Simulation summary

Task: estimate the HSE06+D3(BJ) result for C10H4N2S2 (P21/c) (+3% biaxial strain in the (010) plane).
Answer: computed direct gap E_g,dir 2.816 eV, hole eff. mass (directional harmonic avg.) 2.540 m0, strain energy 1.018 meV/atom and average of the two in-plane principal stresses (tension taken as positive) 0.425 GPa

Task: estimate the HISS result for SiH2Br2 (C2/c) (at 2 GPa).
Answer: electron effective mass m* 0.61 m0

Q: What does PET-OMat-S (machine-learned potential) give for tetragonal Ni₅GaP (nickel gallium phosphide) (P4/mmm) (+1.6% biaxial strain in the (100) plane)?
A: The V/N is 11.7 Å3/atom.

Q: What does r2SCAN+rVV10 give for WNi8 (I4/mmm)?
A: The heat of formation is -0.01 eV/atom.

Task: estimate the PET-OMat-S (machine-learned potential) result for monoclinic TiNb₄N₅ (titanium niobium nitride) (C2/m).
Answer: heat of formation -1.11 eV/atom

Task: estimate the r²SCAN result for tetragonal europium hydride chloride (EuHCl) (P4/nmm) (-1% uniaxial strain along [110]).
Answer: V/N 18.5 Å3/atom

Q: What does LDA give for tetragonal Ca₂CrO₄ (calcium chromium oxide) (I4/mmm)?
A: The net spin moment is 0.26 μB per atom.

Task: estimate the PBEsol result for orthorhombic lutetium sesquisulfide (Lu₂S₃) (Pnma) (+2% uniaxial strain along [001]).
Answer: hole eff. mass (directional harmonic avg.) 0.510 m0, strain energy 1.854 meV/atom and longitudinal stress in uniaxial tension (+) or compression (−) 1.623 GPa

Q: What does r²SCAN give for monoclinic BeZnSe₂ (beryllium zinc selenide) (Cm) (+0.8% uniaxial strain along [010])?
A: The V/N is 19.9 Å3/atom.

Task: estimate the SevenNet-0 (machine-learned potential) result for tetragonal Ga₂PtNiN (gallium platinum nickel nitride) (P4/mmm) (at 10 GPa).
Answer: V/N 11.8 Å3/atom

Task: estimate the SevenNet-l3i5 (machine-learned potential) result for orthorhombic V-Ir-Rh-Co compound VIrRhCo (Pmmm).
Answer: min. optical phonon freq. at Γ (imag. as negative) 53.80 1/cm

Task: estimate the MS-B86bl result for TiMo2S2Se4 (P3m1) (-2% uniaxial strain along [1-100]).
Answer: DOS near E_F (about ±0.2 eV) 0.217 states/eV per atom